FeTi(PO$_4$)$_2$ in No. 1 was studied in r2SCAN+U, where its electrons per atom (filled shells, Fe 3d) equals 6.1, its band centre from the valence band top (filled shells, Fe 3d) equals -4.43 eV, its electrons per atom (filled shells, Ti 3d) equals 1.9, its band centre from the valence band top (filled shells, Ti 3d) equals -6.62 eV, its electrons per atom (filled shells, P 3p) equals 1.0 and its band centre from the valence band top (filled shells, P 3p) equals -7.83 eV.

Na$_2$TlSnBr$_6$ in No. 146 was studied in r2SCAN+rVV10, where its sizes of spin moments (with spin-orbit coupling, Sn) equals 0.22 μB.